DFT results

* InB2N3 in Cmc21, biaxial ε_∥ = -1.5%, (100) plane: PET-OMAD-S (machine-learned potential) volume 8 Å³ per atom